formula & symmetry & system & theory & remark & result \\
\hline
a Ga vacancy near the interface of pseudomorphic In0.5Ga0.5As on InP(001) & - & 8.1 Å into the In0.5Ga0.5As from interface 1, at a site bonded to 4 As & TASK & one site in one model; one charge is only metastable; the defect moves or rebonds away from this site; not converged with the cell's size; the same calculation in HSE06 missed its lab check & trap energy E$_T$ − E$_V$ for the +3/+1 transition, with respect to the In$_{0.5}$Ga$_{0.5}$As valence band -0.37 eV; trap energy E$_T$ − E$_V$ for the +2/+1 transition, with respect to the In$_{0.5}$Ga$_{0.5}$As valence band -0.67 eV; trap energy E$_T$ − E$_V$ for the +1/0 transition, with respect to the In$_{0.5}$Ga$_{0.5}$As valence band 0.83 eV \\
Ga-Zn-O in the amorphous phase (Ga:Zn at. ratio 1:5) & - & O atom (bonded to 4 Zn; 3.87 Å from the defect) at interstitial H (charge +1; as a hydroxyl; nearest metals Zn at 2.4 Å, Ga at 2.5 Å, Zn at 2.6 Å, Ga at 2.6 Å and Zn at 2.8 Å) & LAK on r2SCAN geometries & such values missed their lab check; a learned potential made the glass & NQCC C_Q for ¹⁷O 4.08 MHz \\
CuAl2 & I4/mcm & K migration by the vacancy mechanism, on Al's site, paired with a vacancy of Al & RPBE on r2SCAN geometries & not checked against measurements; activation energies built on it missed their lab check & E$_m$ along [001] 1.81 eV; upper limit on the migration energy for diffusion in all three dimensions 1.83 eV; highest transition-state energy among the impurity hops, referenced to the ground-state impurity–vacancy complex 1.63 eV \\
GaAl3P4 & P-43m & Au on Al's site, an ordered alloy, with the pure elements as reservoirs & HSE06 & not checked against measurements & energy of defect formation with the Fermi level at the gap centre 3.13 eV; defect charge state q (E$_F$ at midgap) -1 e; ΔE$_f$(q = +1) with the Fermi energy at the VBM 3.12 eV; ΔE$_f$(q = 0) with the Fermi energy at the VBM 3.36 eV; ΔE$_f$(q = -1) with the Fermi energy at the VBM 4.29 eV; ΔE$_f$(q = -2) with the Fermi energy at the VBM 5.68 eV \\
Na adatom on bare InP(110) & - & - & PBEsol & the same calculation in r2SCAN+rVV10 missed its lab check on barriers & activation energy for surface diffusion by hopping, second-lowest-barrier direction 0.591 eV \\
wurtzite GaN & P63mc & B on Ga's site next to Fe on Ga's site, charge -1, spin 2, about C1 symmetry, nucleus: Ga with 4 N at 1.91 to 1.97 Å, 3.23 Å from the atom with the most spin, mean of 2 alike & PBEsol on HSE06 geometries & the isotropic part lacks core polarization & isotropic hf interaction constant a of ⁶⁹Ga 10.8 MHz; ⁶⁹Ga anisotropic hyperfine parameter b (A∥ = a + 2b) 0.82 MHz \\
o-hafnium oxide & Pca2$_1$ & interstitial O neighboring Ti at the Hf position (O$_{i}$–Ti$_{Hf}$), charge -1, spin 1/2, about C1 symmetry, nucleus: O with 3 Hf at 2.06 to 2.15 Å, 2.44 Å from the atom with the most spin & PBEsol on HSE06 geometries & this charge is never the stable one; the electron may be partly the host's own & ¹⁷O isotropic hyperfine coupling constant -5.70 MHz; uniaxial hyperfine constant b of the oxygen-17 nucleus (A∥ = a + 2b) -8.34 MHz; ¹⁷O NQCC 1.50 MHz; Voronoi spin population of the atom 0.051 electrons \\
anatase (titanium dioxide) & - & Ca at an interstitial site (Ca$_{i}$), in the lowest-energy configuration along its migration path & r²SCAN & a rival form or path lies close; not checked against measurements & charge-state +2 relaxation volume, Fermi level pinned to the valence band edge 15.6 Å3; relaxation volume for q = +2, E$_F$ at the CBM 14.5 Å3 \\
Ga-Zn-O in the amorphous phase (Ga:Zn at. ratio 5:1) & - & H atom (neighbours Ga at 1.56 Å (which has 3 O), Zn at 2.17 Å (4 O); nearest O at 2.45 and 2.63 Å) at an O vacancy holding one H (charge +1; as H on metal; the missing O was bonded to 2 Ga and 1 Zn; nearest metals Ga at 1.7 Å, Zn at 2.0 Å, Ga at 2.5 Å, Ga at 2.8 Å and Ga at 3.2 Å) & r²SCAN & such values missed their lab check, which had only other elements; a learned potential made the glass & C_Q (e²qQ/h) of ²H 0.079 MHz; EFG tensor asymmetry 0.18 \\
aqueous oxidation of the Si-Si bond of Si(OH)3-SiH2PH2 (a cluster model of phosphorus-doped silicon) by HO2⁻ & - & stepwise oxidative pathway, 1 M etchant, 3 added explicit waters & DLPNO-CCSD(T)/CBS//B3LYP-D4 plus ωB97M-V/SMD solvation & this method missed its lab check; the change with temperature is unreliable & log10 of the Eyring rate constant per bond (s⁻¹) at 80 °C and 1 M etchant 6.7 \\
Cl on O's site in amorphous In-Zn oxide (In:Zn = 1:1) & - & at an O site originally bonded to Zn at 1.95 Å, In at 2.05 Å, In at 2.11 Å & DD-PBE0 & a learned potential made the glass; not checked against measurements; one site in one model; includes a lasting rearrangement of the glass & Fermi level, counted upwards from the conduction band minimum, at which the ion takes two electrons and parts into a neutral O vacancy and a distant ion (charge +1) 0.51 eV \\
α-alumina & R$\bar{3}$c & Cl at the O position neighboring Ca at the Al position (Cl$_{O}$–Ca$_{Al}$), charge +1, spin 1/2, about C1 symmetry, nucleus: O with 4 Al at 1.87 to 2.22 Å and 1 O at 2.09 Å, with the most spin & PBEsol on HSE06 geometries & - & ¹⁷O isotropic hyperfine coupling constant -39.7 MHz; uniaxial hyperfine constant b of the oxygen-17 nucleus (A∥ = a + 2b) -68.8 MHz; ¹⁷O NQCC -6.44 MHz; Voronoi spin population of the atom 0.427 electrons \\
bare Ir(111) surface & - & ordered monolayer of the thiol C10H5F17S (R-SH → RS* + ½ H2, R = 1H,1H,2H,2H-perfluorodecyl), 2.24 molecules/nm², 1 per cell & rev-vdW-DF2 & this kind of calculation missed its lab check & monolayer height, measured from the uncoated surface's highest atom to the molecules' highest atom with H omitted 10.0 Å \\
LaCl$_3$(10$\bar{1}$0) slab & - & reaction La(HCOO)2* + Cl* → La vacancy + LaCl(HCOO)2(g) at a top La atom (originally bonded to 8 Cl), surface area of 1.96 nm² per cell & ωB97M-V//r2SCAN+rVV10 & not checked against measurements & E$_{des}$(etch product) 5.45 eV \\
HZO & Pc & Ti at the Hf position neighboring N at the O position (Ti$_{Hf}$–N$_{O}$), polar orthorhombic phase, Hf and Zr in alternate (001) planes, charge +3, on the O site with 2 Hf at 2.04 to 2.13 Å and 1 Zr at 2.17 Å, atom: N with 2 O at 1.45 Å, 1 Ti at 1.98 Å and 1 Hf at 2.35 Å, part of the defect & r²SCAN & - & net Bader charge on N in the ground state -0.20 e \\
gas-phase dissociation MoCl5(hmds)⁻ → MoCl4(hmds) + Cl⁻ & - & hmds: bis(trimethylsilyl)amido & ωB97M-V//ωB97X-D3(BJ) & not checked against measurements; far from the other functionals & ΔE of dissociation at 0 K 1.44 eV \\
amorphous Ga2O3 & - & one Ar atom, at one cell's lowest site, centred 2.38 Å from the nearest atom of the undisturbed glass, closest contact Ar to O 2.64 Å & r2SCAN on r2SCAN+rVV10 geometries & not checked against measurements; a learned potential made the glass & gas insertion energy E$_{ins}$ (w.r.t. the free gas, negative for binding) 1.05 eV \\
amorphous In-Ga-Zn-O (In:Ga:Zn = 4:1:1) & - & Zn atom (bonded to 4 O; to 5 O without the defect; 2.51 Å from the defect) at an O vacancy (charge +2; the missing O was bonded to 3 In and 2 Zn; nearest metals In at 2.3 Å, Zn at 2.5 Å, In at 2.5 Å, Zn at 2.5 Å and In at 2.6 Å) & r²SCAN & such values missed their lab check; a learned potential made the glass; includes a lasting rearrangement of the glass & ⁶⁷Zn NMR quadrupolar coupling parameter C_Q 19.1 MHz; EFG tensor asymmetry 0.69 \\
single tin adatom on the chlorine-terminated (111) surface of silicon (one chlorine atom per top-layer atom) & - & - & transition-state theory on rev-vdW-DF2 with r2SCAN+rVV10's prefactor & the same calculation in r2SCAN+rVV10 missed its lab check on barriers; the adatom is metastable, as it's lower once it enters or rearranges the surface & single-path hopping rate in the most favourable direction at 25 °C 5200 s⁻¹; single-path hopping rate in the most favourable direction at 100 °C 300000 s⁻¹; single-path hopping rate in the most favourable direction at 250 °C 3.1e+07 s⁻¹; single-path hopping rate in the most favourable direction at 400 °C 4.1e+08 s⁻¹ \\
the reaction HiPr-amd* → iPr-amd* + H* on Al/Cu-terminated η2-CuAl(001) (axes b < c < a) & - & HiPr-amd: N,N'-diisopropylacetamidine, iPr-amd: N,N'-diisopropylacetamidinate & optB88-vdW//rev-vdW-DF2 & the same calculation in rev-vdW-DF2 missed its lab check; the barrier may be far too high, as the path may not begin at the reactant's lowest pose & activation barrier relative to the adsorbed reactant 1.08 eV; TS energy vs. gas-phase reactant -1.12 eV \\
a-MgAl$_2$O$_4$ & - & reaction Al-O + HF → Al-F + H-O of one molecule with one Al-O bond, for one 1.76 Å Al–O bond chosen for a low-energy transition state, attacked Al bonded to 4 O, leaving O bonded to 2 Al and 1 Mg at 109° and 151° to that bond & transition-state theory on r2SCAN+rVV10 & not checked against measurements; a learned potential made the glass; other bonds change too; may be several orders of magnitude too high; the search is unsure in glasses with a metal; rough, as the saddle's unstable mode wasn't resolved; the attacked bond doesn't fully break; a higher saddle may lie on the way; no tunnelling or back reaction & log10 of the rate in s⁻¹, normalized per bond, at the equilibrium gas loading for 1 bar and 25 °C 10.6 \\
gas-phase reaction [Cd(OMe)2]2 → 2 Cd(OMe)2 & - & - & ωB97M-V//PBE0-D3(BJ) & not checked against measurements & Δ$_r$G (700 K, 1 bar) 33 kJ mol⁻¹ \\
amorphous In-Ga-Zn oxide (In:Ga:Zn = 3:1:2) & - & metal with a share of the trapped electrons at an O vacancy holding one H (charge -1; with two electrons trapped on metals) & HSE06 ΔSCF on r2SCAN geometries & not checked against measurements; a learned potential made the glass; most sites may ionize in a larger cell; some sites aren't minima in HSE06; some sites include a lasting rearrangement of the glass; most sites are probably less stable than at charge +1 & In 3d XPS BE shift variability between sites where the probed atom is In (1 SD, n = 28) 0.34 eV \\
one Re atom on suspended single-layer 1H-WS$_2$ with a vacancy cluster of one W plus its six nearest-neighbour S atoms & - & - & r2SCAN+rVV10 & not checked against measurements; the empty opening is metastable; the atom falls into the opening, which then holds it; leaving the opening costs more & through-sheet diffusion barrier from where the atom lands 0.00 eV \\